Simulation summary

ferroelectric orthorhombic HfO2, La-on-Hf substitution complexed with a Ta-on-Hf substitution, charge +1, spin 1/2, about C1 symmetry, nucleus: O with 1 O at 2.07 Å, 2 Hf at 2.08 to 2.09 Å and 1 La at 2.31 Å, with the most spin by HSE06 (remark: a lower, rearranged state exists; the electron may be partly the host's own) => isotropic ¹⁷O hyperfine constant A_iso -59.8 MHz, anisotropic ¹⁷O hyperfine coupling constant b (A∥ = a + 2b) -85.8 MHz, ¹⁷O C_Q -8.90 MHz, nuclear quadrupole coupling asymmetry η 0.40, Voronoi atomic spin population ρ 0.519 electrons, spin-up minus spin-down s occupation in the atom's PAW sphere 0.011 electrons